First-principles data

Formula; Symmetry; Case; Theory; Orientation-averaged phonon thermal conductivity at 300 K from r²SCAN Boltzmann transport calculations [W/(m·K)]
Cs3AuGe4; Pmmn; temperature: 300; Boltzmann equation in r2SCAN; 0.40